Computed values

monoclinic C12H14O6 in P21/c, #14 by HSE06 => calculated Eg 3.17 eV